Simulation summary

- trigonal As2 O6 Rb3 Sc1 (P3̄m1): r2SCAN meta-GGA computed band gap 3.56 eV
- hexagonal Cu3 Ga2 Mn3 (P6̄m2): r2SCAN meta-GGA density 7.66 g/cm³, energy above competing phases 99 meV/atom, cohesive energy 3.47 eV/atom, states at Fermi level 0.46 per eV per atom
- C11b molybdenum disilicide: r2SCAN meta-GGA density 6.30 g/cm³, cohesive energy 5.46 eV/atom, states at Fermi level 0.07 per eV per atom; vs observed: density 6.24 g/cm³ (C11, tetragonal, X-ray)
- SrCa2FeTe4Cl (I4/mcm): DFT (PBE) magnetic moment 0.00 μB per atom